Computed values

With r²SCAN with half a core hole, we obtain for an O atom (neighbours Ga at 1.82 Å (which has 4 O), Ga at 1.86 Å (5 O), Ga at 2.16 Å (5 O)) in a-Ga2O3 (quenched configuration 6, free of defects, after an energy-lowering rearrangement, broadening width 1 eV, measured ZnO peak used as the energy calibration standard) (remark: not checked against measurements; a learned potential made the glass) an absolute height of the 1st of 2 peaks in the oxygen K-edge absorption spectrum of 0.93 Mb and a peak absorption cross section at the oxygen K edge (2nd peak out of 2) of 0.94 Mb.
With HSE06 on r²SCAN geometries, we obtain for an O atom (bonded to 2 Ga and 2 Zn; 3.05 Å from the defect) at an O vacancy holding one H (charge -1; as H on metal; the missing O was bonded to 2 In and 2 Zn; nearest metals In at 1.7 Å, In at 2.1 Å, Zn at 2.3 Å, Zn at 2.3 Å and In at 3.2 Å) in amorphous mixed oxide of indium, gallium and zinc in the atomic proportions 4:2:3 (remark: such values missed their lab check; a learned potential made the glass; metals trap two of the electrons, and in HSE06 such forms are almost never as stable as charge +1; the sign means little, as η is near 1) an electric quadrupole coupling constant C_Q of the O-17 nucleus of -2.91 MHz.
With HSE06-D3(BJ)//r²SCAN+rVV10, we obtain for the reaction Sn(C2H5)3* + F* + C2H6(g) → Sn(C2H5)4* + HF(g) at a top Sn atom (originally bonded to 6 F) on SnF4(001) surface (simulation cell with a 1.65 nm² cross-section parallel to the surface) (remark: not checked against measurements; a ligand is more a radical than an anion; a state is an ion pair, not a neutral adsorbed molecule; a state may be metastable; its electronic state is in doubt) a reaction energy of ligand uptake of 3.23 eV.
With r²SCAN+rVV10, we obtain for cubic zinc-blende AlN with 16.7% of the cations substituted by Sr and 16.7% by Ti (fully relaxed Al32Sr8Ti8N48 supercell, one special quasi-random structure) an effective coordination number of Al of 3.9, an average first-shell bond length of Al of 1.909 angstrom, an effective coordination number of Ti of 4.0, an average first-shell bond length of Ti of 1.942 angstrom, an effective coordination number of Sr of 4.0 and an average first-shell bond length of Sr of 2.408 angstrom.
With r²SCAN, we obtain for interstitial H near the interface of nitrided SiO2 on the polar faces of 4H-SiC (0.3 Å into the amorphous SiO2 from interface 2, the C face, (000-1), of 4H-SiC against nitrided SiO2, bonded to 1 N at charge +1, bonded to 1 C at charge -1) (remark: one site in one model; includes a wider rearrangement of the stack; its rebonding leaves an atom further out short of a bond; the same calculation in HSE06 missed its lab check) an effective correlation energy U for defect charge q = 0 of 0.24 eV.
With HISS, we obtain for the H interstitial near the SiO2/Si(001) interface (model 2) (interface 1, 0.1 Å on the Si side, 2 Si coordination for charge +1, 1 Si coordination for charge -1, EF = EV of Si, μ referenced to H2 molecules) (remark: one site in one model; includes a wider rearrangement of the stack; its rebonding leaves an atom further out short of a bond; not checked against measurements) a formation energy, charge state 0 of 1.31 eV and a formation energy, charge state -1 of 2.30 eV.
Calculations on a Si dangling bond (backed by two O and one Ge) near the interface of SiO2 on Ge(001) (1.1 Å into the amorphous SiO2 from interface 2, total charge 0, reaction: Si• + HCl → Si-Cl + H) with HISS + transition-state theory with a kT/h prefactor (remark: one path at one site in one model; the products have a lower arrangement; not checked against measurements) yield a log10 kr (s⁻¹, ZPE-corrected, T = 125 °C) of 9.0 and a log10 kr (s⁻¹, ZPE-corrected, T = 400 °C) of 10.8.
Calculations on an O atom (bonded to 4 In at 2.07 to 2.41 Å) in amorphous In-Zn oxide (In:Zn = 5:1) (defect-free, quenched sample 5) with LAK on r²SCAN geometries (remark: such values missed their lab check; a learned potential made the glass; the sign means little, as η is near 1) yield an electric quadrupole coupling constant C_Q of the O-17 nucleus of 2.48 MHz.
With HSE06 on r²SCAN geometries, we obtain for Fe on In's site at the In core of the 30° Shockley partial in InP (F-43m) (Burgers vector 1/6⟨112⟩, line along ⟨110⟩, glide plane (111), core structure: glide set, with its core atoms paired along the line, one defect per 16.7 Å of line) (remark: not checked against measurements; includes the potential of a charged line, which depends on the cell) an ε(+1/-1) − E_VBM,bulk at the core of 1.27 eV.
Calculations on α-PbO2-type TiO2 with 1 Lu and 1 Ta both substituting for Ti per 16 formula units (lowest-energy config. found, stress σ = 0) with HSE06 on r²SCAN+rVV10 geometries (remark: the same calculation in r2SCAN+rVV10 missed its lab check; the rutile cell can't hold a distortion that may lower it; these methods wrongly put other TiO2 phases below rutile; the α-PbO2-type cell's phonons weren't tested) yield a ΔE_tot w.r.t. the rutile-type phase of -25.6 meV per formula unit.
Calculations on a bilayer of GaSe-type In2SeTe (Te-In-In-Se from the bottom) on GaSe-type In2SeTe (Se-In-In-Te from the bottom) midway between AbbA BccB and AbbA CaaC stacking (site order: bottom to top, uppercase = anion) with r²SCAN+rVV10 (remark: not checked against measurements) yield a relative stacking energy (AbbA BccB set to zero) of 18.95 meV per unit cell and a d_int (distance between the layers' facing atomic planes) of 3.574 angstrom.
With transition-state theory on RPBE//r²SCAN+rVV10, we obtain for the reaction O-Si(NMe2)3* + H2O → O-Si(NMe2)2(OH)* + HNMe2 (co-reactant's ligand exchange; following O-H* + Si(NMe2)4 → O-Si(NMe2)3* + HNMe2; the grafted Si is bonded to one O of the surface) on hydroxylated α-cristobalite SiO2(101) (single silanols, 4.9 OH/nm²) (calculated in a cell of 1.63 square nanometers) (remark: r2SCAN+rVV10 missed its lab check on barriers) a base-10 logarithm of the forward reaction rate constant (s⁻¹) from the adsorbed complex at 300 °C of -0.4 and a base-10 logarithm of the forward reaction rate constant (s⁻¹) from the adsorbed complex at 400 °C of 1.4.
Calculations on a complex of substitutional fluorine on the nitrogen site and substitutional fluorine on the nitrogen site in wurtzite GaN (charge +1, spin 1/2, about C1 symmetry, nucleus: F with 2 Ga at 1.88 to 2.11 Å, part of the defect, 2.91 Å from the atom with the most spin) with DD-PBE0 on HSE06 geometries (remark: this charge is never the stable one) yield a Fermi contact hyperfine constant for ¹⁹F of 70.6 MHz, a ¹⁹F dipolar hyperfine coupling T (A∥ = A_iso + 2T) of 28.9 MHz and a Voronoi atomic spin population ρ of 0.029 electrons.
With PBEsol on r²SCAN geometries, we obtain for an extra Ti atom in amorphous SiO2 (charge +2, Fermi level at mid-gap, mean over cells' lowest sites) (remark: not checked against measurements; a learned potential made the glass) a dissolution energy relative to bulk Ti of 2.21 eV and a solution energy relative to an isolated Ti atom of -3.61 eV.
With optB88-vdW//rev-vdW-DF2, we obtain for the reaction Rh(cod)(Cp)* → Rh(cyclo[CCHCHCHCH])(cod)* + H* on Rh(211) precovered with 11.2 H per nm² (1.78 nm² cell, cod: 1,5-cyclooctadiene) (remark: the same calculation in rev-vdW-DF2 missed its lab check on clean surfaces' barriers) a transition-state energy relative to the gas-phase reactant of -0.91 eV and a change in transition-state energy from the clean surface, with both energies relative to the gas of 1.54 eV.
With r²SCAN, we obtain for CoAl (Pm-3m) (in shear on (112) along [-1-11], other stresses relaxed) an ε⊥ (normal to the slip plane) at shear strain γ = 21% of 4.0 %, an ε⊥ (normal to the slip plane) at shear strain γ = 24.5% of 4.7 %, an ε⊥ (normal to the slip plane) at shear strain γ = 28% of 5.3 %, an ε⊥ (normal to the slip plane) at shear strain γ = 31.5% of 5.7 % and an ε⊥ (normal to the slip plane) at shear strain γ = 35% of 5.8 %.
With r²SCAN+rVV10//rev-vdW-DF2, we obtain for SiH4 adsorbed on the N(CH3)2-precovered Si-terminated TaSi2(10-12) surface (3.9 N(CH3)2/nm²) (1.53 nm² of surface per periodic cell) (remark: the same calculation in rev-vdW-DF2 missed its lab check on clean surfaces; the layer rearranges into a higher form than its reference, and a lower one may exist; an adsorbed state may be short-lived) a shift in adsorption energy vs. the clean surface (positive if weaker) of 0.55 eV.
Calculations on an interstitial hydrogen atom in zinc-blende BAs (spin magnetic moments of 1 and 0 μB in charge states 0 and -1, respectively, metastable in charge state 0) with DD-r²SCAN (remark: such values missed their lab check) yield a spectral width of the emission at T = 0 K (e⁻ capture, initial q = 0) of 0.29 eV and a full width at half maximum of the emission band at 0 K for hole capture at charge -1 of 0.13 eV.
Calculations on the etch step (*Si)(*SiH)2Si• + SF4(g) → (*Si)(*SiH)2SiF + SF3(g) (the dangling bond taking F from SF4) on H-Si(110) surface with each top Si atom singly terminated (computational cell spanning 1.25 nm² in the surface plane) with RPBE//r²SCAN+rVV10 (remark: not checked against measurements; a structure isn't fully relaxed) yield a reaction energy from separated reactants to separated products of -1.73 eV and an energy required to desorb the volatile reaction product of -0.07 eV.
With HISS, we obtain for an O vacancy with added 2 H near the interface of HfO2/SiO2 on Si(001) (d = 0.1 Å from interface 1 (upper Si(001)/a-SiO2 interface) into amorphous SiO2) (remark: one site in one model; not checked against measurements) a binding energy against dissociation into 2 free H atoms (positive = bound), with charge 0 conserved of 4.77 eV, an Eb relative to 2 isolated H atoms (Eb > 0 if bound), EF at the valence band maximum of Si of 4.77 eV, an energy released on binding 2 free H atoms, EF at mid-gap of Si of 4.77 eV and an energy released on binding 2 free H atoms, EF = E_CBM of Si of 4.77 eV.
Calculations on diffusion of the Sn_Sc-V_Sc complex in C-type Sc2O3 (path: the lowest for long-range travel, charge -2) with r²SCAN (remark: not checked against measurements) yield a migration energy barrier of 2.84 eV.
Calculations on yttrium interstitial in amorphous W2N (relaxed from the largest voids, site-averaged) with PBEsol on r²SCAN geometries (remark: the same calculation in r2SCAN missed its lab check; a learned potential made the glass; a lower path may be missing; single hops understate the barrier to diffusion) yield a lowest single-hop migration barrier of 2.55 eV.
With r²SCAN+rVV10, we obtain for a T-phase (P4mm) PbZr0.5Ti0.5O3 (001) layer between two grounded Rh (001) contacts (17 cation planes thick, ending in (Zr,Ti)O2, ordered alloy, fcc Rh strained to fit the film, abrupt single-domain model, at the interface that the polarization points away from) (remark: not checked against measurements; the electrode is strained by up to 6.0%) an interfacial O–Rh contact density (O in the film, Rh in the electrode) of 12.6 per nm², a d_min(O_film–Rh_electrode) of 2.07 angstrom, an average O(film)–Rh(electrode) bond length of 2.07 angstrom, an interfacial Zr–Rh contact density (Zr in the film, Rh in the electrode) of 15.7 per nm², a d_min(Zr_film–Rh_electrode) of 2.68 angstrom and an average Zr(film)–Rh(electrode) bond length of 3.21 angstrom.
Calculations on the reaction Mo(C6H6)2* → Mo(cyclo[CCHCHCHCHCH])(C6H6)* + H* on Si-terminated tetragonal MoSi2(112) precovered with 1.2 C6H6 per nm² (1.65 nm² of surface per periodic cell) with RPBE//rev-vdW-DF2 yield a transition-state energy relative to the gas-phase reactant of 1.83 eV.